Calculated properties

α-cristobalite SiO$_2$(101) surface with 4.9 single silanol groups/nm², reaction O-AlMe(OiPr)* + H2O → O-AlMe(OH)* + iPrOH (co-reactant's ligand exchange; following O-H* + AlMe2(OiPr) → O-AlMe(OiPr)* + CH4; the grafted Al is bonded to one O and one OH of the surface), 1.63 nm² cell by r2SCAN+rVV10 -> d(Al–O) of the new bond in the product 1.71 Å, d(H–O) of the new bond in the product 0.97 Å